Calculated properties

Within ωB97M-V//r2SCAN+rVV10, the etch step (*O)SiF3 + HF(g) + HF(g) → *OH + HF(g) + SiF4(g) (HF breaking the last Si-O back bond, with a second HF as the proton's relay; once the site has reacted with 2 HF) on amorphous SiO2 with 4.1 OH per nm² (at a site where one Si atom starts bonded to F at 1.57, F at 1.57, F at 1.57, O at 1.59 Å, 1.45 nm² cell) (remark: not checked against measurements; one patch of a glass that a learned potential made; one site of one small amorphous model; the surface is metastable, as it has a lower form) is found to have a total binding energy of the two co-adsorbed molecules before reaction (negative if bound) of -1.21 eV, an E_rxn, isolated reactants to isolated products of -0.04 eV, an overall reaction energy at the most favorable site found, separated reactants to separated products of -0.11 eV, a reaction energy to the adsorbed products, referenced to the separated reactants, excluding desorption of -0.70 eV and an E_des,total (both gaseous products) of 0.67 eV.